DFT results

Na2CuZnAl3Si2 (space group Imm2, #44) by RPA on RPBE's orbitals, for r2SCAN's lowest face => surface energy γ (RPA) 0.35 J m⁻²
RaHfO3 (space group Pm-3m) by RPA on RPBE's orbitals, for r2SCAN's lowest face => surface energy γ (RPA) 1.29 J m⁻²
ZrNbSi (space group I4/mmm) by RPA on RPBE's orbitals, for r2SCAN's lowest face => surface energy γ (RPA) 2.15 J m⁻²
SrCoAl4 (space group Pmma, #51) by RPA on RPBE's orbitals, for r2SCAN's lowest face => surface energy γ (RPA) 1.07 J m⁻²
ordered Hf0.5Zr0.5Ni3 (space group P6_3/mmc, #194) by RPA on RPBE's orbitals, for r2SCAN's lowest face => surface energy γ (RPA) 2.43 J m⁻²
Ni4Zn2AlGe (space group P4/mmm, #123) by RPA on RPBE's orbitals, for r2SCAN's lowest face => surface energy γ (RPA) 1.56 J m⁻²
Lu2RuAl (space group P4/mmm, #123) by RPA on RPBE's orbitals, for r2SCAN's lowest face => surface energy γ (RPA) 1.37 J m⁻²
delta-Pd2Al3 (space group P-3m1) by RPA on RPBE's orbitals, for r2SCAN's lowest face => surface energy γ (RPA) 1.52 J m⁻²
cubic BP by RPA on RPBE's orbitals, for r2SCAN's lowest face => surface energy γ (RPA) 2.30 J m⁻²
ordered In0.5Al0.5O (space group R-3m, #166) by RPA on RPBE's orbitals, for r2SCAN+rVV10's lowest face => surface energy γ (RPA) 0.71 J m⁻²
ZrAl2Ge (space group I4/mmm, #139) by RPA on RPBE's orbitals, for r2SCAN's lowest face => surface energy γ (RPA) 1.24 J m⁻²
Al3C (space group R-3m, #166) by RPA on RPBE's orbitals, for r2SCAN+rVV10's lowest face => surface energy γ (RPA) 1.23 J m⁻²
MgAuGa (space group F-43m) by RPA on RPBE's orbitals, for r2SCAN's lowest face => surface energy γ (RPA) 0.94 J m⁻²
Fe3AlSi2 (space group P4/mmm) by RPA on RPBE's orbitals, for r2SCAN's lowest face => surface energy γ (RPA) 2.25 J m⁻²
TaZn2Ga (space group P4/mmm, #123) by RPA on RPBE's orbitals, for r2SCAN's lowest face => surface energy γ (RPA) 1.81 J m⁻²
TbNiP (space group P6_3/mmc, #194) by RPA on RPBE's orbitals, for r2SCAN's lowest face => surface energy γ (RPA) 1.60 J m⁻²
Pt2Cu (space group P-3m1, #164) by RPA on RPBE's orbitals, for r2SCAN's lowest face => surface energy γ (RPA) 1.54 J m⁻²
Y2Ni12P7 (space group P-6) by RPA on RPBE's orbitals, for r2SCAN+rVV10's lowest face => surface energy γ (RPA) 1.55 J m⁻²
KNb2AsS2 (space group P-6m2) by RPA on RPBE's orbitals, for r2SCAN+rVV10's lowest face => surface energy γ (RPA) 0.69 J m⁻²
K2HfO3 (space group Immm, #71) by RPA on RPBE's orbitals, for r2SCAN+rVV10's lowest face => surface energy γ (RPA) 0.27 J m⁻²
Y2Os3Ir (space group R-3m) by RPA on RPBE's orbitals, for r2SCAN's lowest face => surface energy γ (RPA) 2.39 J m⁻²
TiWC2 (space group R3m, #160) by RPA on RPBE's orbitals, for r2SCAN's lowest face => surface energy γ (RPA) 3.35 J m⁻²
W2RuN (space group P-6m2, #187) by RPA on RPBE's orbitals, for r2SCAN's lowest face => surface energy γ (RPA) 2.92 J m⁻²
TaGaAs (space group P4/nmm) by RPA on RPBE's orbitals, for r2SCAN's lowest face => surface energy γ (RPA) 1.17 J m⁻²